crystal  space group  system  functional  remark  result
amorphous Ga-Zn oxide (Ga:Zn = 1:2)  -  O atom (bonded to 1 Ga and 2 Zn at 1.80 to 1.94 Å) (the higher in coupling of 2 such), defect-free, quenched sample 2  HSE06 on r²SCAN geometries  such values missed their lab check; a learned potential made the glass  ¹⁷O quadrupolar coupling constant C_Q 5.44 MHz
monoclinic HfO2  P21/c  La on Hf's site next to a vacancy of O, charge -2, spin 1/2, on the O site with 3 Hf at a mean 2.08 Å, about C1 symmetry, nucleus: Hf with 7 O at 2.05 to 2.24 Å, 3.53 Å from the atom with the most spin  DD-PBE0 on HSE06 geometries  -  integrated spin magnetization in the atom's Voronoi volume 0.007 electrons
gaseous CFCl2  -  name: dichlorofluoromethyl radical  binary-encounter-Bethe (BEB) theory on Hartree-Fock orbitals with an ωB97M-V threshold  not checked against measurements  total EI cross section (10 eV) 0.0611 Å²; total EI cross section (12 eV) 0.204 Å²; total EI cross section (15 eV) 0.748 Å²; total EI cross section (20 eV) 2.36 Å²; total EI cross section (30 eV) 5.01 Å²; total EI cross section (50 eV) 7.48 Å²
β-silicon nitride  P6$_3$/m  $\mathrm{P_{Si}}$ center, charge +1, no free-carrier scattering, 1e20 defects/cm³, averaged over directions  r²SCAN + T-matrix and Boltzmann transport  this method missed its lab check on dopants that give free carriers; the defect's scattering is probably a little low; this method makes the pure crystal's conductivity far too high  phonon thermal conductivity at 200 K 335 W/(m K); phonon thermal conductivity at 400 K 128 W/(m K); phonon thermal conductivity at 600 K 77.2 W/(m K)
amorphous oxide with a metal composition of In:Ga:Zn = 2:1:1  -  Zn atom (bonded to 5 O at 2.00 to 2.27 Å), defect-free, quenched sample 2  LAK on r²SCAN geometries  such values missed their lab check; a learned potential made the glass  electric quadrupole interaction constant C_Q(⁶⁷Zn) -20.7 MHz
diamond (carbon)  -  $\mathrm{W_{C}}$ center, with the pure elements as reservoirs  HSE06  a hybrid suits this metal reservoir poorly; not checked against measurements  defect formation energy at mid-gap 13.59 eV; most stable charge state with the Fermi level at midgap 0.00 e; charge-state +2 formation energy (E$_F$ at the VB maximum) 11.94 eV; charge-state +1 formation energy (E$_F$ at the VB maximum) 12.34 eV; charge-state 0 formation energy (E$_F$ at the VB maximum) 13.59 eV
Q³ α-cristobalite SiO$_2$(101) surface (4.9 SiOH nm⁻²)  -  band of the torsion of CH3 bonded to C (one mode per cell) at the reacting site after the step O-H* + Si(nPr)Cl3 → O-Si(nPr)Cl2* + HCl, 1.6 nm² cell  rev-vdW-DF2  such values missed their lab check in r2SCAN+rVV10; the product may have lower forms; less sure, as it couples to atoms that were held  band position (harmonic approximation) 263 cm^-1
Al$_3$Li  Pm-3m  $\mathrm{Cl_{i}}$ center  r2SCAN  a host atom left its site as it relaxed  relaxation volume V$_{rel}$ calculated with a supercell of 216 lattice sites 31.7 Å^3; d$_{min}$(defect–Al) 2.26 Å; Bader net charge of the chlorine atom forming the defect -1.27 e
hydroxylated rutile SnO2(110), with 4.7 terminal OH and 4.7 bridging OH per nm², after replacing 7.0 OH per nm² by F  -  1.29 nm² cell  rev-vdW-DF2//r²SCAN+rVV10  sensitive to the slab's thickness  modification-induced vacuum level shift, measured against the potential deep inside the slab 1.74 eV
amorphous In-Ga-O with In:Ga = 3:1  -  O atom (bonded to 3 In and 1 Ga at 1.86 to 2.53 Å), defect-free, quenched sample 4  r2SCAN  such values missed their lab check; a learned potential made the glass  ¹⁷O quadrupolar coupling constant C_Q 1.81 MHz; EFG asymmetry parameter η 0.76
HfSiO4  I41/amd  vacancy of O, charge -3, spin 1/2, about Cs symmetry, nucleus: Hf with 8 O at 2.09 to 2.38 Å, 5.79 Å from the atom with the most spin  r²SCAN on HSE06 geometries  the state is in doubt  integrated spin magnetization in the atom's Voronoi volume 0.015 electrons
HCl-adsorbed a-Al$_2$O$_3$ (7.2 HCl/nm², initially bare surface)  -  1.11 nm² cell  r²SCAN+rVV10  a rebuilt layer, which a real surface needn't reach; one patch of a glass that a learned potential made  valence-band maximum (VBM) of the upper half-slab on the absolute vacuum scale -8.56 eV; vacuum-referenced CBM projected on the upper half of the slab -3.78 eV
N-adatom 2×2 surface of GaN(0001), covered with H  -  reaction In(CH3)3(g) + H* → In(CH3)2* + CH4(g) (exchange with a surface group; the molecule's C atom bonds to the surface group's H atom, and the rest of the molecule stays on the surface) at a surface N adatom, 1.05 nm² cell  RPBE//r²SCAN+rVV10  not checked against measurements  ΔE$_{ads}$ before reaction (negative if bound) 0.03 eV; reaction energy ΔE, separated reactants → separated products -0.42 eV; reaction energy to the adsorbed product state, referenced to the separated reactants, before desorption -0.30 eV; E$_{des}$ of the gaseous product -0.12 eV
gaseous Zn(acac)2(PMe3)  -  acac: acetylacetonato  PBE0-D3(BJ)  -  shortest Zn–O bond distance between the central atom and a ligand 1.965 Å; maximum Zn-O distance between the central atom and its ligands 2.113 Å; distance from the central Zn to the ligand P atom 2.401 Å; intrinsic atomic orbital charge on the central Zn 1.47 e; Bader partial charge on the Zn centre 1.29 e
bixbyite indium oxide  -  $\mathrm{H_{i}}$-$\mathrm{O_{i}}$, charge +1, C1 symmetry, local vibrational mode: the 2nd highest of 4, a bend or wag of H across its bond to O  r2SCAN  -  harmonic wavenumber ν̃ 1362 cm^-1; harmonic mode frequency ω (80-site supercell, Brillouin zone sampled at one point) 1363 cm^-1; wavenumber ν̃ in the harmonic approximation for ²H on the defect's H site 970 cm^-1
dangling bond of N3≡Ga• type near the SiO$_2$ interface with both polar faces of Al$_{0.25}$Ga$_{0.75}$N  -  0.6 Å into the Al0.25Ga0.75N from interface 1, the metal face, (0001), of Al0.25Ga0.75N against SiO2, total charge +1, reaction: Ga-H + H on an anion → bare Ga + H2  HSE06 + transition-state theory with a kT/h prefactor  one path at one site in one model; not checked against measurements  log10(k$_{rev}$/s⁻¹) with zero-point energy correction at 125 °C 10.2; log10(k$_{rev}$/s⁻¹) with zero-point energy correction at 400 °C 11.5
an O vacancy near the interface of amorphous HfO2 on amorphous InGaZnO4  -  2.8 Å into the amorphous InGaZnO4 from interface 2, at a site bonded to 1 Ga + 2 In + 1 Zn, Fermi level at the VBM of amorphous InGaZnO4, against O2 molecules  r2SCAN  one site in one model; not checked against measurements  formation energy, charge state 0 3.98 eV
La on Si's site in a stack of amorphous SiO2 between Mo(110) electrodes with 1.8 more O per nm²  -  3.9 Å from the electrode's outer plane at interface 1, in the amorphous SiO2, at a site bonded to 4 O, 8.9×10¹³ per cm²  HSE06  one site in one model; the defect moves or rebonds away from this site; includes a wider rearrangement of the stack; a hybrid's energy for a metal is a doubtful reference; not checked against measurements  formation energy at the electrode's Fermi level (against double hcp La and Si) -4.07 eV
gas-phase reaction Hdmpd → dmpd + H  -  Hdmpd: 2,4-dimethyl-1,3-pentadiene, dmpd: 2,4-dimethylpentadienyl  a collision-limit estimate on ωB97M-V//PBE0-D3(BJ) with Lindemann falloff  not checked against measurements  log10(k$_{max}$ / s⁻¹) at 300 °C in 100 Pa N$_2$, with k$_{max}$ an upper bound on the rate constant -16.0
the aqueous reaction HCl + GeH2(OH)(SiH3) → H2O + GeH2Cl(SiH3)  -  undissociated molecules at 1 mol/L in pure water, no explicit solvent  DLPNO-CCSD(T)/CBS//B3LYP-D4 plus ωB97M-V/SMD solvation  checked against only a few measurements  free-energy change ΔG from reactants to products at 25 °C -54.7 kJ mol⁻¹
gas-phase reaction Pd(hfac)2 + H2O → Pd(OH)(hfac) + Hhfac  -  hfac: hexafluoroacetylacetonato  ωB97M-V//PBE0-D3(BJ)  not checked against measurements  reaction enthalpy at 298 K 180.4 kJ mol⁻¹; reaction Gibbs free energy at 298 K and 1 bar 157 kJ mol⁻¹; reaction Gibbs free energy at 500 K and 1 bar 139 kJ mol⁻¹; reaction Gibbs free energy at 700 K and 1 bar 121 kJ mol⁻¹
a bilayer of α-In2Se3 (fourfold side down) midway between AbBcA BaAcB and AbBcA CbBaC stacking  -  sites lettered from the bottom, anions in capitals  rev-vdW-DF2  not checked against measurements; rough, as the gap is nearly or fully closed; a layer's own planes slip at some shifts, so it may keep its form only by symmetry  potential step (top vacuum minus bottom vacuum) -1882.5 mV
gas-phase dissociative ionization e⁻ + SiH3(NEt2) → SiH2(NEt2)⁺ + H + 2 e⁻  -  -  PBE0-D3(BJ)//ωB97X-D3(BJ)  not checked against measurements  thermochemical threshold at 0 K 9.77 eV
reaction Ru(dmbd)(CO)3* → Ru(dmbd)(CO)2* + CO* on Ru(0001) precovered with 0.6 dmbd per nm²  -  1.59 nm² cell, dmbd: 2,3-dimethylbutadiene  harmonic transition-state theory on optB88-vdW//rev-vdW-DF2  the same calculation in rev-vdW-DF2 missed its lab check on clean surfaces' barriers; may be too fast, as any rise to the separated fragments isn't counted  log10 of the reactive uptake coefficient at 300 °C, excluding site blocking by the layer 0.0
4H-silicon carbide  -  $\mathrm{Ni_{Si}}$ center, 4H polytype, hexagonal (h) Si site, charge -1, 3 unpaired electrons, no free-carrier scattering, 1e20 defects/cm³, averaged over directions  PBEsol (partly with r²SCAN force constants) + T-matrix and Boltzmann transport  the same calculation in r2SCAN missed its lab check on dopants that give free carriers; the defect's scattering is probably a little low; leaves out scattering by the defect's spin or reorientation; from a small supercell, whose images affect the defect strongly  lattice thermal conductivity at room temperature with defect scattering from force-constant changes only 303 W/(m K)
antipolar orthorhombic (Pbca) HfO2 with Si on 6.25% of the cation sites  -  stress-free, one quasi-random Hf30Si2O64 cell  r2SCAN  not checked against measurements  ΔE relative to the polar Pca2_1 phase 19.9 meV per formula unit
ZrO$_2$ in the tetragonal P42/nmc structure with Er replacing 6.25% of the cations, charge-balanced by vacancies on 1.56% of the O sites  -  stress-free, one quasi-random Zr30Er2O63 cell  LDA  not checked against measurements  one third of the trace of the optical dielectric tensor 5.52
clean Cu(111)  -  C atom (bonded to 3 H and C) of intact adsorbed BuNH2, coverage 1.14 per nm²  r²SCAN on r²SCAN+rVV10 geometries  -  ground-state QTAIM charge of C 0.02 e
bare RuAl(110)  -  Cl atom (bonded to Sn) of intact adsorbed SnCl4, coverage 1.00 per nm²  r²SCAN on r²SCAN+rVV10 geometries  partly dissociated, with a bond stretched by over 18%; at best metastable, as a reacted form is lower  ground-state QTAIM charge of Cl -0.52 e
Ge–Si oxidation reaction between HO$_2$⁻ and the Ge(SiH$_3$)(OH)$_2$–SiH$_3$ molecular cluster model of SiGe in aqueous solution  -  no further explicit waters, etchant at 1 mol/L, multistep oxidation  LC-ωPBE-D3(BJ)/SMD//B3LYP-D4  this method missed its lab check; no saddle was found, so a constrained structure stands in for it; with so few waters the separated reactants lie too high, so the etchant seems too reactive  ΔG of TS2 vs. separated reactants (Ge–Si cleavage, 25 °C) -0.5 kJ mol⁻¹
the gas-phase protolysis Zn(CH3)2 + N2H4 → Zn(NH2NH)(CH3) + CH4  -  -  transition-state theory with Eckart tunneling on r²SCAN-D4//ωB97X-D3(BJ)  the same calculation in ωB97M-V missed its lab check on rates  decadic logarithm of the reaction rate constant in cm³ per molecule per second at 100 °C in the high-pressure limit -24.6; decadic logarithm of the reaction rate constant in cm³ per molecule per second at 200 °C in the high-pressure limit -22.4; decadic logarithm of the reaction rate constant in cm³ per molecule per second at 300 °C in the high-pressure limit -20.8; decadic logarithm of the reaction rate constant in cm³ per molecule per second at 400 °C in the high-pressure limit -19.6
pair of neutral Br and Mo atoms in vacuum  -  lowest electronic state found, head-on collision, by centre-of-mass energy  scalar-relativistic MP2  not checked against measurements  distance of closest approach at 1000 eV 0.632 Å; distance of closest approach at 3000 eV 0.4562 Å